Calculated properties

crystal  symmetry  case  functional  long-time d-shell moment in the paramagnet (maximum over sites) [μ_B]  max. d-shell μ_inst [μ_B]
TiVMo2O6  #146  uniaxial strain ε = +1% along [0001]  PBEsol+DMFT  1.524  2.124